Calculated properties

crystal, symmetry, system, functional, remark, result
La2PtSi2(100) surface, #12, -, r²SCAN, -, work function 2.70 eV
ZrNb5C4, #12, -, r²SCAN, -, formation energy -0.63 eV/atom
ordered Hg0.75Zn0.25Te, #121, -, HSE06, k-mesh untested, lattice thermal conductivity along a at 300 K by the Boltzmann equation in HSE06 0.99 W/(m K); lattice thermal conductivity along b at 300 K by the Boltzmann equation in HSE06 0.99 W/(m K); lattice thermal conductivity along c at 300 K by the Boltzmann equation in HSE06 1.01 W/(m K); mean lattice thermal conductivity with one isotope of each element at 300 K by the Boltzmann equation in HSE06 1.00 W/(m K); lattice thermal conductivity in its best direction at 300 K by the Boltzmann equation in HSE06 1.01 W/(m K)
NaSrLaF6, #143, -, r²SCAN, -, density 4.75 g/cm³; energy above competing phases -14 meV/atom; cohesive energy 5.43 eV/atom
NbPtSi, #62, -, "the Boltzmann equation for a metal (on r2SCAN's electron-phonon coupling, with PBEsol's spin-orbit correction)", -, "mean free path of electrons at 300 K in r2SCAN, with any correction for spin-orbit coupling 2.1 nm; phonon-limited resistivity at 300 K in r2SCAN, with any correction for spin-orbit coupling 122.71 μΩ cm; resistivity at 300 K of a square wire 8 nm wide in r2SCAN, with any correction for spin-orbit coupling 121.6 μΩ cm; Drude lifetime of the electrons at 300 K in r2SCAN, with any correction for spin-orbit coupling 6.3 fs; ratio of the highest to the lowest resistivity by direction 1.69; phonon-limited resistivity at 300 K along the best direction 99.07 μΩ cm"
Hf2CP, #194, -, r²SCAN, -, volume 15.2 Å³/atom
GeV3O9, #90, -, r2SCAN+U, -, bulk modulus 29 GPa
InGa2P3, #44, -, evGW0 from r2SCAN, -, least direct gap by evGW0 2.29 eV
La3ZrO, #221, -, r2SCAN+rVV10, -, formation energy -1.17 eV/atom
ordered Hf0.75Ti0.25O2, #121, -, HSE06, -, calculated band gap 5.16 eV
Fe2(C2O4)(HPO4)2·4H2O, #14, -, r2SCAN+U, -, formation energy -1.54 eV/atom
Sc2TeO6, #150, -, r²SCAN, -, lattice thermal conductivity in its best direction at 300 K by the Boltzmann equation in r2SCAN 7.89 W/(m K)
Th4Bi3, I-43d, -, "r2SCAN+rVV10, Reuss's bound at 300 K", -, Reuss bulk modulus at 300 K by r2SCAN with dispersion forces 73.0 GPa
MgSiAsP, Cc, (221) surface, r²SCAN, -, surface energy 0.84 J/m2
Fe2Ni3, #12, -, r²SCAN, -, bulk modulus 199 GPa
MnPtZn2, #59, -, r2SCAN+DMFT at 600 K with a fixed double counting, -, resistivity's change with a tenth of the assumed scattering rate 3 %; paramagnet's power factor at 600 K by DMFT 1.1 μW/(cm K²); paramagnet's electronic thermal conductivity at 600 K by DMFT 9.8 W/(m K)
Pr3Mg4Tl4, #71, -, r²SCAN, 4f levels left out, calculated band gap 0.00 eV
DyWB4, #55, "temperature: 300, mass of: W, mass: 96.0", "Boltzmann equation in r2SCAN, with W's mass set to 96", -, "mean lattice thermal conductivity at 300 K by the Boltzmann equation in r2SCAN, with one element's mass changed 32.93 W/(m K); lattice thermal conductivity in its best direction at 300 K by the Boltzmann equation in r2SCAN, with one element's mass changed 38.51 W/(m K); lattice thermal conductivity in its worst direction at 300 K by the Boltzmann equation in r2SCAN, with one element's mass changed 29.21 W/(m K); ratio of the best direction's lattice thermal conductivity to the worst's at 300 K by the Boltzmann equation in r2SCAN, with one element's mass changed 1.32; mean lattice thermal conductivity with one isotope of each element at 300 K by the Boltzmann equation in r2SCAN, with one element's mass changed 35.20 W/(m K); mean width of the phonons, as a share of their frequency, at 300 K by the Boltzmann equation in r2SCAN, with one element's mass changed 0.37 %"
scheelite-type HfGeO4, -, -, "r2SCAN+rVV10 with the gap of HSE06, with independent particles", -, film's extinction coefficient k at 633 nm 0.00; film's refractive index n at 633 nm 2.02
Bi10Te3, #166, -, r²SCAN, -, width of the hyperbolic range of photon energy 0.00 eV; chroma C* 5; lightness L* 87; redness a* -3; yellowness b* -4; share of sunlight that a flat surface absorbs 35 %
SrZnB2O5, #5, -, "derived from AMSET without the carriers' screening of phonons (r2SCAN's bands fitted to HSE06's, with spin-orbit coupling), and from the phonons' Boltzmann equation (r2SCAN)", -, peak figure of merit with electrons at 600 K for the lattice scaled from 300 K 0.054
B2S2O9, #5, -, r2SCAN+rVV10, -, density 2.81 g/cm³; energy above competing phases -56 meV/atom; cohesive energy 5.20 eV/atom
Ruddlesden–Popper Sr3Ti2O7, -, -, "G0W0 from r2SCAN, with spin-orbit coupling where it matters, averaged at 300 K, over all directions", -, mean electron mass by G0W0 0.669 mₑ
orthorhombic MgSiN2, Pna21, -, r²SCAN, -, volume 10.6 Å³/atom